Calculations on Hf3CN2 (P-3m1) (-0.8% (0001) biaxial strain) with PET-MAD-S 1.6 (machine-learned potential) yield an E_strain of 2.017 meV atom⁻¹ and an average in-plane normal stress (+ tensile, − compressive) of -3.399 GPa.
With MACE-MPA-0+D3(BJ) (machine-learned potential), we obtain for ordered Hf0.5Zr0.25Ti0.25O2 (P-42m) (ε_[100] = -0.8%, uniaxial) an E_strain of 0.738 meV atom⁻¹ and a tension-positive uniaxial stress of -2.772 GPa.
With DFT (PBEsol), we obtain for ordered Ba0.5Sr0.5Hf0.5Ti0.5O3 (Pmmm) (ε_[001] = -2%, uniaxial) an E_strain of 4.524 meV atom⁻¹ and a tension-positive uniaxial stress of -5.544 GPa.
Calculations on ordered Ga0.25Al0.75P0.5As0.5 (Pm) (ε_[001] = +0.8%, uniaxial) with GFN1-xTB (tight binding) yield an E_strain of 0.386 meV atom⁻¹ and a tension-positive uniaxial stress of 0.714 GPa.
With PET-MAD-S 1.6 (machine-learned potential), we obtain for Pb4C3Ge (P-43m) (ε_[110] = +1.5%, uniaxial) an E_strain of 1.300 meV atom⁻¹ and a tension-positive uniaxial stress of 1.258 GPa.
Calculations on GeSi2O6 (C222) (+1% biaxial strain in the (001) plane, other dimensions held) with rigid-ion Morse (force field) yield an E_strain of 2.460 meV atom⁻¹ and an average in-plane normal stress (+ tensile, − compressive) of 2.607 GPa.
With PET-MAD-S 1.6+D3(BJ) (machine-learned potential), we obtain for rhombohedral BaTiO3 (R3m) (+3% biaxial strain in the (0001) plane) an E_strain of 20.61 meV atom⁻¹ and an average in-plane normal stress (+ tensile, − compressive) of 7.963 GPa.
Calculations on K8LiAlP4 (C2/m) (+0.5% (010) biaxial strain) with DFT (PBE) yield an E_strain of 0.123 meV atom⁻¹ and an average in-plane normal stress (+ tensile, − compressive) of 0.145 GPa.
With DFT (PBEsol), we obtain for Ba2SrTi3O9 (P4mm) (-1.5% (100) biaxial strain) an E_strain of 5.097 meV atom⁻¹ and an average in-plane normal stress (+ tensile, − compressive) of -4.459 GPa.
With rigid-ion Morse (force field), we obtain for MgCo7O8 (P3m1) (ε_[0001] = -0.75%, uniaxial) (remark: not the ground state) an E_strain of 0.131 meV atom⁻¹ and a tension-positive uniaxial stress of -0.455 GPa.
Calculations on TiCo2Ta (P4/mmm) (sheared by +2.4% between the [001] and [110] axes) with SevenNet-0 (machine-learned potential) (remark: doubtful: it relaxed to a cell whose proportions differ from the given one's by over 8%) yield an E_strain of 1.030 meV atom⁻¹ and a shearing stress (τ) of 0.986 GPa.
Calculations on ordered BaZr0.5Ti0.5O3 (P4mm) (+2% (001) biaxial strain) with DFT (PBE) yield an E_strain of 9.810 meV atom⁻¹ and an average in-plane normal stress (+ tensile, − compressive) of 5.452 GPa.
With PET-OMat-S (machine-learned potential), we obtain for HfNbTi2Si4 (Pmmm) (-1.6% biaxial strain in the (100) plane) an E_strain of 4.063 meV atom⁻¹ and an average in-plane normal stress (+ tensile, − compressive) of -2.629 GPa.
With PET-OMat-S (machine-learned potential), we obtain for PtVGeSi (Pm) (-1.5% (001) biaxial strain) an E_strain of 4.463 meV atom⁻¹ and an average in-plane normal stress (+ tensile, − compressive) of -3.130 GPa.
Calculations on CdCl2 (R-3m) (+1.5% (0001) biaxial strain) with rev-vdW-DF2 yield an E_strain of 1.709 meV atom⁻¹ and an average in-plane normal stress (+ tensile, − compressive) of 0.938 GPa.
With PET-MAD-S 1.6 (machine-learned potential), we obtain for ordered Cd0.5Hg0.5S (P3m1) (ε_[0001] = -1%, uniaxial) an E_strain of 0.493 meV atom⁻¹ and a tension-positive uniaxial stress of -0.586 GPa.
Calculations on SnSi2O6 (C222) (+4.5% (001) biaxial strain) with PET-OMat-S (machine-learned potential) yield an E_strain of 18.12 meV atom⁻¹ and an average in-plane normal stress (+ tensile, − compressive) of 3.892 GPa.
With PET-OMAD-S (machine-learned potential), we obtain for ordered AlP0.25Sb0.25As0.5 (I-4) (+1.6% (001) biaxial strain) an E_strain of 3.626 meV atom⁻¹ and an average in-plane normal stress (+ tensile, − compressive) of 1.510 GPa.
With GFN1-xTB (tight binding), we obtain for In4Al3P3As4 (R3m) (-1% (0001) biaxial strain) an E_strain of 1.624 meV atom⁻¹ and an average in-plane normal stress (+ tensile, − compressive) of -1.047 GPa.
With PET-OMat-S (machine-learned potential), we obtain for Al3PAs2 (I-4m2) (ε_[100] = -2.25%, uniaxial) an E_strain of 4.056 meV atom⁻¹ and a tension-positive uniaxial stress of -2.596 GPa.
Calculations on MnRuCo2Pb2 (P-3m1) (+1.5% [1-100] uniaxial strain, lateral dimensions fixed) with PET-OMat-S (machine-learned potential) yield an E_strain of 2.162 meV atom⁻¹ and a tension-positive uniaxial stress of 2.832 GPa.
With DFT (PBEsol), we obtain for α-GeTe (R3m) (-1% biaxial strain in the (0001) plane) an E_strain of 1.862 meV atom⁻¹ and an average in-plane normal stress (+ tensile, − compressive) of -1.057 GPa.
With MACE-MPA-0+D3(BJ) (machine-learned potential), we obtain for ordered Hf0.5Zr0.5O2 (P-4m2) (+2.4% (001) biaxial strain) an E_strain of 21.97 meV atom⁻¹ and an average in-plane normal stress (+ tensile, − compressive) of 12.52 GPa.
With MACE-MPA-0+D3(BJ) (machine-learned potential), we obtain for InSc3N4 (Pmm2) (+3% biaxial strain in the (001) plane) an E_strain of 15.34 meV atom⁻¹ and an average in-plane normal stress (+ tensile, − compressive) of 5.790 GPa.